Co2ZnGe2 (P-3m1) by hybrid DFT (HSE06) -> C33 361.1 GPa, C44 47.33 GPa, Poisson's ratio (Voigt–Reuss–Hill average) 0.319, aggregate compressional wave velocity VP 5.494 km s⁻¹, polycrystalline shear wave velocity 2.831 km s⁻¹, Debye temperature ΘD from the average sound velocity 400.1 K
ZrSi2-type hafnium digermanide by DFT (r2SCAN) -> maximum distance from Hf to its first-shell neighbors 3.127 angstrom
RbCa2TaO5 (Immm) by r2SCAN+D3(BJ)-ATM -> E_form -3.1 eV per atom
LaCuTe (P-6m2) by DFT-PBEsol (remark: without LO-TO splitting) -> ω_max(Γ) 203 cm-1
SrZrSi2O7 (C2) by r2SCAN+D3(BJ) (remark: without LO-TO splitting) -> ω_max(Γ) 986 cm-1
HgMg5S3Se3 (P3m1) by PBE0 -> V/N 25 Å³/atom
CaCd2PdPt (Cmcm) by r2SCAN+rVV10 -> E_form -0.5 eV per atom
Al5As2Sb3 (I-4m2), (001) biaxial strain, ε = +1% by PET-OMAD-S+D3(BJ) (machine-learned potential) -> average lattice thermal conductivity at room temperature 25.05 W m⁻¹ K⁻¹, lattice thermal conductivity perpendicular to the c axis at room temperature 28.55 W m⁻¹ K⁻¹, average κL at room temperature (isotopically pure) 25.36 W m⁻¹ K⁻¹